Computed values

Formula & Case & Functional & Remark & Result \\
\hline
otherwise passivated Si(110):H surface & reaction SiH2CH3* + H* → SiH2* + CH4(g) (elimination from an adsorbed fragment; the group's CH3 leaves with the other site's H) at two bonded surface atoms (Si-SiH2CH3 and Si-H), simulation box cross-sectional area: 1.25 nm2 & r²SCAN+rVV10 & other bonds change too; the path's product lies well above the lowest & zero-point correction to the reaction energy (to the separated products) -0.01 eV \\
amorphous InGaZnO4 of low density (4.75 g/cm³) & O atom (bonded to 1 In and 2 Zn; 3.42 Å from the defect) at interstitial H (charge +1; as a hydroxyl; nearest metals Zn at 2.4 Å, In at 2.5 Å, Zn at 2.6 Å, Ga at 3.3 Å and Ga at 3.7 Å) & r²SCAN & such values missed their lab check; a learned potential made the glass & NQCC C_Q for ¹⁷O 5.75 MHz; ηQ 0.88 \\